We ran DFT (PBE) on HfZr₂TaO₈ (#21) (remark: doubtful: it includes the strain energy of another functional's geometry) and found that its formation enthalpy is -3.24 eV per atom. We ran DFT (PBE) on Fe₃Co₅ (#25) and found that its formation enthalpy is -0.01 eV per atom. When SrSnCO (#156) is calculated with DFT (PBEsol), the formation enthalpy is -0.78 eV per atom. We ran MACE-MPA-0 (machine-learned potential) on CdZn₃O₄ (#156) and found that its formation enthalpy is -1.43 eV per atom. We ran r2SCAN meta-GGA on LaYLu₂O₆ (#123) and found that its formation enthalpy is -3.26 eV per atom. We ran DFT (PBE) on ZrSi₂CGe₂ (#156) (remark: doubtful: it includes the strain energy of another functional's geometry) and found that its formation enthalpy is 0.14 eV per atom. When AlIn₂GaS₆ (#146) is calculated with DFT (PBEsol), the formation enthalpy is -0.68 eV per atom. When Na₃TaSe₄ (#217) is calculated with DFT-LDA, the formation enthalpy is -0.99 eV per atom. When TiAl3C3 (P63/mmc) is calculated with r2SCAN meta-GGA, the formation enthalpy is -0.44 eV per atom. When WSiC2 (P3m1) (P3m1 order with 25% unlike pairs) is calculated with DFT (PBEsol), the formation enthalpy is 0.21 eV per atom. We ran MACE-MPA-0 (machine-learned potential) on monoclinic titanium(II) oxide and found that its formation enthalpy is -2.58 eV per atom. In experiments on it, the formation enthalpy is -542.66 kJ/mol, or -2.8121 eV/atom (alpha). We ran DFT (PBEsol) on Sr2ZrTiO6 (Amm2) (started as Cm) and found that its formation enthalpy is -3.51 eV per atom. When ZnSnO₂ (#74) is calculated with r2SCAN meta-GGA (remark: doubtful: it includes the strain energy of another functional's geometry), the formation enthalpy is -1.32 eV per atom. When ZnCuSi (P-62m) is calculated with DFT (PBEsol) (remark: doubtful: it includes the strain energy of another functional's geometry), the formation enthalpy is 0.14 eV per atom. We ran DFT-LDA on PdNi₃Ge₄ (#6) (remark: doubtful: it includes the strain energy of another functional's geometry) and found that its formation enthalpy is -0.40 eV per atom. When TiCrO3 (R32) is calculated with DFT (PBE), the formation enthalpy is -2.41 eV per atom. We ran PBE+D3(BJ) on TiPtS4 (P2/m) and found that its formation enthalpy is -0.86 eV per atom. We ran DFT (PBEsol) on TaMoC₂ (#164) and found that its formation enthalpy is -0.13 eV per atom. When CoNi₂Cu₂ (#166) is calculated with DFT (PBEsol), the formation enthalpy is 0.01 eV per atom. We ran DFT (PBE) on CsKSn2Cl6 (P4/mmm) (remark: doubtful: it includes the strain energy of another functional's geometry) and found that its formation enthalpy is -1.44 eV per atom. When PbSi₂N₄ (#11) is calculated with DFT (PBE) (remark: doubtful: it includes the strain energy of another functional's geometry), the formation enthalpy is -0.26 eV per atom. We ran RPBE on ferroelectric lithium metaniobate (#161) (remark: doubtful: it includes the strain energy of another functional's geometry) and found that its formation enthalpy is -2.46 eV per atom. Measurements on LiNbO3 (R3c) find a formation enthalpy of -2.774 eV/atom. We ran DFT (PBE) on antimony dioxide (#141) and found that its formation enthalpy is -0.95 eV per atom. Experiment gives Sb2O4 (phase not stated) a formation enthalpy of -213 kcal/mol, or -1.539 eV/atom (298 K). When SrBiCuS₃ (#63) is calculated with MACE-MPA-0 (machine-learned potential), the formation enthalpy is -0.90 eV per atom. We ran DFT (PBE) on Al₂Ga₂SiO₈ (#12) (remark: doubtful: it includes the strain energy of another functional's geometry) and found that its formation enthalpy is -2.36 eV per atom. We ran DFT-LDA on BaTaIr6Si4 (P6/mmm) (remark: doubtful: it includes the strain energy of another functional's geometry) and found that its formation enthalpy is -0.40 eV per atom. We ran PBE+D3(BJ) on Hf₂SSeTe₂ (#156) and found that its formation enthalpy is -1.15 eV per atom. We ran PBE+U on Ba₃V₂O₇ (#139) and found that its formation enthalpy is -2.93 eV per atom. We ran MS2 on ZrTi₃O₈ (#1) (remark: doubtful: it includes the strain energy of another functional's geometry) and found that its formation enthalpy is -3.31 eV per atom. When CaZn₂S₂Se (#156) is calculated with DFT (PBEsol), the formation enthalpy is -1.05 eV per atom. We ran PET-MAD-S 1.6 (machine-learned potential) on Ga₂AlP₂Sb (#156) and found that its formation enthalpy is -0.43 eV per atom. When Ga₂PSb (#166) is calculated with MACE-MPA-0 (machine-learned potential), the formation enthalpy is -0.02 eV per atom.